Simulation summary

Formula & System & Theory & Remark & Gibbs energy of reaction at 25 °C [kJ/mol] \\
\hline
reaction in water from reactants H$_{3}$PO$_{4}$ and Ge(OH)(GeH$_{3}$)$_{3}$ to products H$_{2}$O and P(O)(OH)$_{2}$(OGe(GeH$_{3}$)$_{3}$) & 1 mol dm⁻³ in pure water, undissociated forms, no explicit solvent & PBE0-D3(BJ)/SMD//B3LYP-D4 & checked against only a few measurements & -16.4 \\